Calculated properties

With r²SCAN+rVV10, we obtain for triclinic C30H26I2N6Pd (space group No. 2) a heat of formation of 0.04 eV per atom. With r2SCAN, we obtain for Sm3NiSi2 (space group Pnma) a resistivity–mean free path product along the worst axis of 102 ×10⁻¹⁶ Ω m² and a degree of transport spin polarisation of 8 %. Calculations on triclinic C17H10F4N2 (space group No. 2) with r²SCAN+SOC yield a r2SCAN+SOC band gap of 2.26 eV. With r2SCAN, we obtain for monoclinic KTl2ReF8 (space group No. 10) a Re-projected spin moment magnitude from a calculation with spin-orbit coupling of 0.87 μ_B.